First-principles data

Crystal & Space group & System & Functional & Remark & Result \\
\hline
iridium replacing one host atom in the outermost plane of the rhodium (110) surface & - & - & rev-vdW-DF2 & - & height of Ir relative to the top atomic plane of the clean surface -0.04 Å; displacement Δr of Ir from its nominal lattice site 0.04 Å; shortest Ir–Rh distance 2.57 Å; partial charge on Ir from Bader analysis -0.15 e; largest atomic displacement in the host lattice 0.04 Å \\
amorphous In-Zn oxide (In:Zn = 1:2) & - & O atom (bonded to 2 In and 2 Zn; 3.37 Å from the defect) at interstitial H (charge +1; as a hydroxyl; nearest metals Zn at 2.3 Å, In at 2.7 Å, Zn at 2.8 Å, In at 2.9 Å and Zn at 3.0 Å) & r2SCAN & not checked against measurements; a learned potential made the glass; includes a lasting rearrangement of the glass; without the cell's charged background, about 0.2 eV higher per unit of positive charge; with the core hole its sign may differ & initial-state ΔBE(O 1s) vs. the O mean in the defect-free film 0.07 eV; initial-state oxygen 1s core-electron binding energy minus that of the same atom without the defect -0.23 eV \\
the reaction Cu(Me-amd)* → Cu(CH3NC(CH3)NCH2)* + H* on Al-terminated θ-CuAl2(001) precovered with 2.2 Me-amd per nm² & - & 1.83 nm² cell, Me-amd: N,N'-dimethylacetamidinate & harmonic transition-state theory on optB88-vdW//rev-vdW-DF2 & the same calculation in rev-vdW-DF2 missed its lab check on clean surfaces' barriers; the layer has a lower arrangement that the search missed; the surface itself rearranges; the layer rearranges into a higher form than its reference, and a lower one may exist; any barrier to entering the layer is left out; may be too fast, as any rise to the separated fragments isn't counted & log10 of the reactive sticking coefficient at 300 °C, neglecting site blocking by the layer 0.0 \\
a free-standing (001) film of 2 cation layers cut from antipolar orthorhombic (Pbca) Hf0.5Zr0.5O2 & - & indexed on a 10.0 × 5.2 × 5.1 Å cell, Hf and Zr in alternate planes, bare & r²SCAN+rVV10 & not checked against measurements; the film left that phase as it relaxed, and what it became depends on the search; the k-mesh can miss a band edge & ionisation energy (mean of both faces) 8.13 eV; χ (mean of both faces) 3.00 eV; calculated E_gap (counting any surface states) 5.13 eV \\
monoclinic HfO2 & P21/c & vacancy of O next to interstitial H, on the O site with 3 Hf neighbours at a mean 2.08 Å, net spin 1 μB at charge +2 and 0 μB at charge +1, in a metastable form at charge +1 & HISS & one charge is never the lowest (negative U); the pair isn't bound at some charges; such barriers missed their lab check, and real ones can be far lower & classical barrier to electron trapping by the defect in charge state +2, from configuration-coordinate curves 0.22 eV; Marcus electron-capture barrier, q = +2 0.16 eV \\
cleavage of the Ga–N bond by HCl in water for the Ga(OH)F(H2O)-NHGa(OH)2(H2O) cluster model of GaN & - & 3 further explicit waters, etchant at 1 mol/L, its parts already together, a path on which the metal first binds the new group & ωB97M-V/C-PCM//B3LYP-D4 & this method missed its lab check; the metal has fewer neighbors than in many solids, so may react far more easily than its film; the metal may hold too few waters; ωB97M-V's barriers on metals are below measured ones; forms with a further bridge, which can be much lower, were left out & Gibbs energy of activation at 25 °C taken as the largest increase from the reactants or any preceding minimum 46.9 kJ/mol; common logarithm of the transition-state theory (TST) rate per bond per second with 1 molar pre-associated etchant at 25 °C 4.6 \\
C (carbon) & Fd-3m & Na(C), net spin 1 μB at charge -2 and 0 μB at charge -3 & HSE06 & an unsure charge correction & transition level ε(2-/3-) measured from the VBM 4.80 eV; transition level ε(2-/3-) measured down from the CBM 0.50 eV \\
(101) face of alpha-cristobalite SiO2 carrying 4.9 hydroxyls per square nanometre as single silanols & - & O atom (in C9H17N2O3Zr; bonded to C and O; accepting an H bond from O; one of 2 alike) of the adsorbed product of the step O-Zr(C5H5)(NMe2)2* + O3 → O-Zr(NMe2)2(C5H5O3)* (earlier: ZrCp(NMe2)3 binds at O-H and loses NMe2 as HNMe2), coverage 0.61 per nm² & HSE06 ΔSCF on r²SCAN+rVV10 geometries & not checked against measurements; the product may have lower forms; less sure, as electrons probably drifted into a level that the hole pulls down & O 1s BE shift (reference: O attached to O in O3 vapor) -2.16 eV \\
hydroxylated (0001) surface of α-Al2O3 with a bridging OH density of 15.3 nm⁻² & - & reaction O-H* + O-SiH(NMe2)2* → (O)2SiH(NMe2)* + HNMe2 (later ligand exchange; following O-H* + SiH(NMe2)3 → O-SiH(NMe2)2* + HNMe2; the grafted Si is bonded to one O of the surface), 1.37 nm² cell & transition-state theory on RPBE//r²SCAN+rVV10 & r2SCAN+rVV10 missed its lab check on barriers; a higher saddle may lie on the way; a lower path may exist & log₁₀ of the first-order rate constant for barrier crossing at 100 °C, in s⁻¹ 0.5; log₁₀ of the first-order rate constant for barrier crossing at 200 °C, in s⁻¹ 3.0; log₁₀ of the first-order rate constant for barrier crossing at 300 °C, in s⁻¹ 4.6; log₁₀ of the first-order rate constant for barrier crossing at 400 °C, in s⁻¹ 5.7 \\
wurtzite cadmium selenide & - & Pt(Cd) & HSE06 & - & maximum stable charge state 1 e; minimum stable charge state -1 e \\
amorphous Ga-Zn-O with Ga:Zn = 1:1 & - & Ga atom (bonded to 5 O; 3.98 Å from the defect) at an O vacancy (charge +2; the missing O was bonded to 4 Zn; nearest metals Zn at 2.3 Å, Zn at 2.5 Å, Zn at 2.7 Å, Zn at 2.7 Å and Ga at 3.3 Å) & HSE06 on r²SCAN geometries & such values missed their lab check; a learned potential made the glass & C_Q(⁷¹Ga) 13.1 MHz \\
a shorted capacitor of polar (Pca21) ZrO2 (001) between Ti-ended TiN(111) electrodes & - & 10 cation planes thick, rock-salt TiN strained to fit the film, abrupt single-domain model, polarization counted from cubic fluorite, planes counted from the interface that the polarization points away from & r²SCAN+rVV10 & not checked against measurements & layer-resolved out-of-plane cation–anion polar shift (cation layer 8) 0.25 Å; layer-resolved out-of-plane cation–anion polar shift (cation layer 9) 0.24 Å \\
reaction RuCp2* → Ru(cyclo[CCHCHCHCH])(Cp)* + H* on Ru(10-15) precovered with 8.9 CO per nm² & - & 1.69 nm² cell & harmonic transition-state theory on optB88-vdW//rev-vdW-DF2 & the same calculation in rev-vdW-DF2 missed its lab check on clean surfaces' barriers; an adsorbate's ring lies on the surface, and has nearly left its metal; may be too fast, as any rise to the separated fragments isn't counted & log10 of the rate constant of the forward reaction in s⁻¹ at 200 °C 2.6; log10 of the rate constant of the forward reaction in s⁻¹ at 300 °C 4.5; log10 of the rate constant of the forward reaction in s⁻¹ at 400 °C 5.8 \\
Zr adatom on Mg(0001) & - & - & r²SCAN+rVV10 & - & nearest-neighbor Mg distance at the saddle point of the minimum-barrier hop 2.84 Å; transition-state height above the clean surface's topmost atom, for the lowest-barrier hop 2.01 Å; Hirshfeld spin moment (absolute value) of the diffusing adatom at the top of the lowest hopping barrier 2.38 μ_B \\
reaction AlH(MeCp)* → AlH* + (MeCp)* on Al-terminated D023-ZrAl3(110) & - & - & rev-vdW-DF2 & - & Al-C bond length in the transition state (breaking bond) 2.41 Å; TS imaginary mode frequency with a frozen slab (absolute value) 36 1/cm; transition-state net Bader charge of the adsorbate -0.69 e; ΔZPE‡ (forward) -0.04 eV \\
amorphous In-Zn-O with In:Zn = 2:1 & - & In atom (neighbours O at 2.07, 2.18, 2.18, 2.20 and 2.32 Å; H at 2.00 Å; nearest metal In at 3.06 Å; 2.0 Å from the defect) at an O vacancy holding one H (charge 0; as H on metal; the missing O was bonded to 3 In; nearest metals In at 1.8 Å, In at 2.3 Å, In at 2.3 Å, Zn at 3.1 Å and In at 3.5 Å) & HSE06 on r²SCAN geometries & not checked against measurements; a learned potential made the glass; it may ionize in a larger cell; this method's Ga and In couplings were 30 to 70% too small in two measured radicals; the isotropic part lacks core polarization; this form is never the stable one in HSE06 & A_iso(¹¹⁵In) 332 MHz; principal ¹¹⁵In hyperfine coupling constant of least magnitude 308 MHz; principal ¹¹⁵In hyperfine coupling constant of intermediate magnitude 311 MHz; principal value of A(¹¹⁵In) with the largest magnitude 376 MHz \\
hydrogen interstitial (H_i) in a-In-Ga-Zn-O with In:Ga:Zn = 1:1:4 & - & 156-atom sample no. 1, Fermi level at the conduction band minimum, against ½H2 & r2SCAN & a learned potential made the glass; the activation energy is too high, to judge by measurements & E_form,min + E_mig (long-range), charge +1 -0.01 eV \\
bare Ni(111) surface & - & ordered monolayer of the carboxylic acid C9H18O2 (R-COOH → RCOO* + ½ H2, R = octyl), 3.85 molecules per nm², 1 per cell & optB88-vdW on rev-vdW-DF2 geometries & this kind of calculation missed its lab check; such changes were mostly too negative; noisy by about 0.05 eV & work function shift relative to the uncoated surface -1.33 eV \\
an extra Mo atom in amorphous Y2O3 & - & charge +3, Fermi level at mid-gap, mean over cells' lowest sites & r²SCAN+rVV10 on r²SCAN geometries & not checked against measurements; a learned potential made the glass; the glass settled further in some cells & insertion energy relative to bulk Mo 0.49 eV; solution energy relative to an isolated Mo atom -5.49 eV \\
MoOCl4 adsorbed on Si-precovered Mo(321) with 5.4 Si atoms per nm² & - & 1.11 nm² cell & rev-vdW-DF2 & it may split as it lands & minimum adsorbate–surface Mo–Si distance 2.49 Å; shortest bond from adsorbate Mo to surface Mo 2.80 Å; minimum adsorbate–surface Cl–Mo distance 2.46 Å; minimum adsorbate–surface Cl–Si distance 2.28 Å; minimum adsorbate–surface O–Mo distance 2.04 Å; longest intra-adsorbate Mo-Cl bond length 2.60 Å \\
anatase (titanium dioxide) & - & Zn(Ti), net spin 2 μB at charge +2 and 1 μB at charge +1 & HSE06 & the same atoms are lower as another defect; the carrier changes its orbital on the way; the host also self-traps holes; from an extrapolated curve; such barriers missed their lab check, and real ones can be far lower & hole capture barrier Eb (classical, CCD, initial charge state q = +1) 0.08 eV \\
the reaction Al(CH3)3* → Al(CH3)2* + CH3* on Al/Sc-terminated Al3Sc(111) precovered with 4.3 N(CH3)2 per nm² & - & 1.16 nm² cell & r²SCAN+rVV10//rev-vdW-DF2 & this method puts whole depositions too far uphill; the surface itself rearranges & energy of reaction with all species adsorbed separately -0.13 eV \\
Si(OEt)4 adsorbed on a free monolayer of MoS2, with one top S in 16 missing & - & coverage 0.72 per nm², intact & ωB97M-V//r²SCAN+rVV10 & not checked against measurements & adsorption energy (negative if bound) -0.94 eV \\
substitutional S on the O site near the interface of amorphous HfO2 on monolayer MoS2 & - & 6.0 Å into the amorphous HfO2 from interface 1, at a site bonded to 3 Hf, Fermi level at the VBM of monolayer MoS2, against orthorhombic S8 and O2 molecules & HISS & one site in one model; not checked against measurements & E_f (q = +2) 1.35 eV; E_f (q = +1) 3.13 eV; E_f (q = 0) 3.66 eV \\
hexagonal lanthanum oxide & P-3m1 & (Al(La) + F(O)) complex, charge 0, spin 1/2, on the O site with 6 La at a mean 2.73 Å, about C1 symmetry, nucleus: La with 6 O at 2.34 to 2.94 Å and 1 F at 2.72 Å, with the most spin & HSE06 & the cell is far too small for this state; the isotropic part lacks core polarization & ¹³⁹La isotropic hyperfine coupling constant 52.3 MHz; b(¹³⁹La) (A∥ = a_iso + 2b) 9.54 MHz \\
bond scission step RhF4* → RhF3* + F* on the Al/Rh-terminated (110) facet of RhAl at an initial coverage of 7.9 C* per nm² & - & 1.01 nm² cell & r²SCAN+rVV10//rev-vdW-DF2 & the same calculation in rev-vdW-DF2 missed its lab check on clean surfaces' barriers; the layer has a lower arrangement that the search missed; the surface itself rearranges; counts from the reactant's rearranged layer; may include a further rebuilding of the surface; the layer is metastable; no saddle was found on the path; further bonds break past the saddle & change in peak energy of the proposed reaction pathway from the clean surface, both referenced to the gas phase -3.11 eV \\
gaseous VOCl & - & name: chlorooxovanadium & binary-encounter-Bethe (BEB) theory on G0W0 levels//ωB97X-D3(BJ) & not checked against measurements & Maxwellian electron-impact ionization rate coefficient at Te = 2 eV 2.2e-16 m³/s; Maxwellian electron-impact ionization rate coefficient at Te = 3 eV 1.9e-15 m³/s; Maxwellian electron-impact ionization rate coefficient at Te = 5 eV 1.3e-14 m³/s; Maxwellian electron-impact ionization rate coefficient at Te = 10 eV 6.3e-14 m³/s \\
reaction Ir(MeCp)(cod)* → Ir(cyclo[CCH2CH2CHCHCH2CH2CH])(MeCp)* + H* on Ir(111) precovered with 3.7 NH per nm² & - & 1.61 nm² cell, cod: 1,5-cyclooctadiene & RPBE//rev-vdW-DF2 & the layer has a lower arrangement that the search missed; the search may have missed a lower arrangement of the layer; any barrier to entering the layer is left out & transition-state energy relative to the gas-phase reactant 2.03 eV \\
Si-site vacancy close to the interface of a Hf0.5Zr0.5O2/SiO2 bilayer on Si(001) & - & 1.7 Å into the Si from interface 1, the upper (001) face of Si against SiO2, at a site bonded to 4 Si & HSE06 & one site in one model; one charge is only metastable; a nearby site is lower; a lower state of another sort isn't counted; includes a wider rearrangement of the stack; not converged with the cell's size; this method missed its lab check; includes rebonding & mass-weighted distortion ΔQ (0/-2) 11.8 amu^½ Å \\
initially bare cubic TaN(100), then modified (added Cl: 10.4 per nm²) & - & recoil ejection of Cl from the surface, kick along the outward normal to the Cl atom, which has 1 Cl-Ta bond to the surface and is outermost, 0.77 nm² cell at 0 K, one trajectory after a recoil of 5.141 eV & r²SCAN molecular dynamics & - & maximum restoring force on the Cl atom 2.22 eV/Å; height gained by the chlorine atom at the force maximum 0.87 Å; ejection angle from the surface normal as the Cl clears the surface 38 deg; in-plane kinetic energy of Cl on leaving the surface 0.43 eV; slab kinetic energy as the Cl atom clears the surface 0.43 eV; greatest atomic displacement in the substrate at the instant the recoiling Cl escapes 0.44 Å \\
(100) silicon with a 2×1 dimer reconstruction and every dimer atom singly I-terminated & - & etch step (*Si)2(*SiI)SiI + NH3(g) → (*Si)2(*SiI)Si(NH2) + HI(g) (NH3 replacing I), 1.18 nm² cell & r²SCAN+rVV10 & includes the strain of a crowded layer & change in outward dipole moment per cell after the reaction step and removal of any gaseous product, relative to the surface before the step 0.06 e Å \\
a free-standing (111) film of 5 cation layers cut from cubic (Fm-3m) ZrO2 & - & with 2 H2O taken up on each face per 45 Å² cell & r²SCAN+rVV10 & not checked against measurements; the film left that phase as it relaxed, and what it became depends on the search & bond length averaged over cation layer 1 as counted from each of the two surfaces 2.130 Å; bond length averaged over cation layer 2 as counted from each of the two surfaces 2.136 Å; bond length averaged over cation layer 3 as counted from each of the two surfaces 2.140 Å \\